{"compound": "TiSnS4", "space_group": "P21/c", "system": "(001) surface, 12.2 Å film", "method": "DFT (LDA)", "valence band maximum below the vacuum level [eV]": 5.36}
{"compound": "AgMnSe₂", "space_group": "P-3m1", "system": "(11-20)-oriented surface, 3.8 Å thick film", "method": "r2SCAN+rVV10", "WF [eV]": 5.57}
{"compound": "NaSnF₂Br", "space_group": "P2₁/m", "system": "(010)-oriented surface, 4.0 Å thick film", "method": "DFT-HSE06", "valence band maximum below the vacuum level [eV]": 6.58}
{"compound": "BeAg₂SnTe₄", "space_group": "I-42m", "system": "Hg dopant on an Ag site (Hg_{Ag}), 1-in-8 replacement", "method": "r2SCAN+SOC", "remark": "doubtful: the average over energy may be far from the value at the Fermi level itself, and can even change the other way", "DOS within ~0.4 eV of EF [states/eV per atom]": 0.199}
{"compound": "Ti₂NbSn", "space_group": "Ama2", "system": "(110)-oriented surface, 8.5 Å thick film", "method": "DFT-HSE06", "theoretical energy band gap [eV]": 0.00}
{"compound": "HgZn₃Se₄", "space_group": "P3m1", "system": "(11-20)-oriented surface, 10.1 Å thick film", "method": "PET-OMAD-S (machine-learned potential)", "surface energy σ [J/m2]": 0.25}
{"compound": "BaRuP", "space_group": "P4/nmm", "system": "(100)-oriented surface, 4.0 Å thick film", "method": "DFT-PBEsol", "theoretical energy band gap [eV]": 0.00}
{"compound": "Sc₃Au₄", "space_group": "I4/mmm", "method": "DFT-r2SCAN", "a-axis lattice constant [Å]": 3.584, "c-axis lattice parameter [Å]": 21.16, "density [g/cm3]": 11.28, "avg. NN distance rNN [Å]": 2.812, "average distance from Sc to its 5 nearest neighbors [Å]": 2.830}
{"compound": "rock-salt indium monophosphide", "method": "DFT-PBEsol", "DOS within ~0.4 eV of EF [states/eV per atom]": 0.449}
{"compound": "V4Pd5", "space_group": "I4/mmm", "method": "MACE-MPA-0 (machine-learned potential)", "polycrystalline shear modulus in the Voigt-Reuss-Hill approximation [GPa]": 59.77, "E_Hill [GPa]": 159.2, "stiffness matrix element C11 [GPa]": 246.3, "stiffness matrix element C12 [GPa]": 104.2, "stiffness matrix element C13 [GPa]": 137.6, "stiffness matrix element C33 [GPa]": 176.8}
{"compound": "bismuth cobaltate (BiCoO₃)", "space_group": "Pnma", "system": "neutral Bi-on-Co antisite defect (Bi_{Co}), 40-site supercell", "method": "DFT-PBEsol", "mean radial shift ⟨Δr⟩ of the defect's first neighbours (negative if inward) [Å]": 0.210, "largest displacement of a host atom [Å]": 0.237}
{"compound": "Nb12Al3Sn", "space_group": "Pmmm", "system": "neutral Al-on-Nb antisite (site 2 of 5), 32-atom cell", "method": "DFT-r2SCAN", "DOS within ~0.4 eV of EF [states/eV per atom]": 0.975}
{"compound": "Pb4SSe3", "space_group": "Pmm2", "method": "DFT-HSE06", "remark": "doubtful: it includes the strain energy of another functional's geometry", "E_form [eV atom⁻¹]": -0.59}
{"compound": "ScNi₇", "space_group": "P-6m2", "system": "neutral Ni monovacancy (V_{Ni}) (site 2 of 3), 24-site supercell", "method": "DFT-r2SCAN", "DOS within ~0.4 eV of EF [states/eV per atom]": 1.063, "near-EF spin polarization [%]": -61.83, "cell spin magnetic moment [μ_B]": 8.941, "maximum site-projected spin moment [μ_B]": 0.641}
{"compound": "WAgCu", "system": "(100) film, about 11 Å thick", "method": "DFT-HSE06", "WF [eV]": 4.37}
{"compound": "CeSF", "space_group": "P4/nmm", "system": "neutral F vacancy, 24-atom cell, from the pure elements", "method": "SevenNet-0 (machine-learned potential)", "E_form [eV]": 5.25}
{"compound": "ScHfRhCo", "space_group": "F-43m", "system": "Ir substituting for Rh, 1 in 8", "method": "DFT-PBEsol", "DOS within ~0.4 eV of EF [states/eV per atom]": 0.718, "near-EF spin polarization [%]": 3.90, "cell spin magnetic moment [μ_B]": 4.422, "maximum site-projected spin moment [μ_B]": 0.655}
{"compound": "ZnSeO3", "space_group": "Pnma", "system": "P substituting for O (1-fold site), 8.33% P", "method": "DFT-PBEsol", "cell spin magnetic moment [μ_B]": 1, "maximum site-projected spin moment [μ_B]": 0.374}
{"compound": "MgZnSe₂", "space_group": "Pna2₁", "system": "(110)-oriented surface, 10.7 Å thick film", "method": "r2SCAN+rVV10", "CBM depth below vacuum [eV]": 3.39}
{"compound": "CrB-type nickel monoboride", "method": "DFT-r2SCAN", "DOS within ~0.4 eV of EF [states/eV per atom]": 0.291}
{"compound": "Sc₂CoAl₄Ge₂", "space_group": "I4/mmm", "system": "In dopant on a Ge site (In_{Ge}), 1-in-8 replacement", "method": "r2SCAN+rVV10", "substitution energy [eV]": 1.01}
{"compound": "Ba₂SrZr₂PbO₉", "space_group": "P-3m1", "method": "DFT-r2SCAN", "E_form [eV atom⁻¹]": -3.07}
{"compound": "CaZnSi", "space_group": "P6₃/mmc", "system": "Cu dopant on a Zn site (Cu_{Zn}), 1-in-8 replacement", "method": "DFT-r2SCAN", "a-axis lattice constant [Å]": 4.171, "c-axis lattice parameter [Å]": 8.337, "mean dopant–neighbour distance over the 3 closest atoms [Å]": 2.360, "change in cell volume per atom [%]": -0.526}
{"compound": "ε-gallium monoselenide", "system": "Cr dopant on a Ga site (Cr_{Ga}) (site 1 of 2), 1-in-16 replacement", "method": "HSE06+D3(BJ)", "remark": "doubtful: it includes the strain energy of another functional's geometry", "substitution energy [eV]": 1.53}